Calculated properties

* rhombohedral cadmium germanium nitride in R3̄m: DFT (r2SCAN) density of states within about 0.2 eV of the Fermi level 0.139 states/eV per atom